First-principles data

According to DFT-r2SCAN, BaAg2GaSn [P4/nmm] has a states at the Fermi level of 0.54 per eV per atom. At the DFT-r2SCAN level, CaAg4Al [Cmmm] shows a unscreened plasma energy of free electrons of 6.66 eV, a least unscreened plasma energy over polarisations of 5.38 eV, a lowest plasmon of 7.70 eV, a plasmonic quality −ε1/ε2 at 633 nm of 1.7, a sunlight absorbed by an opaque piece of 22 % and a daylight through a 10 nm film of 45 %. According to DFT-r2SCAN, Sc2MgIn [Cmcm] has a states at the Fermi level of 0.59 per eV per atom. At the DFT-r2SCAN level, RhPd8 [I4/mmm] shows a shear modulus of 69.3 GPa, a Young's modulus of 185 GPa, a Poisson ratio of 0.34, a density of 11.8 g/cm³, a hydrostatic bulk modulus of 190 GPa and a universal anisotropy index of 0.67.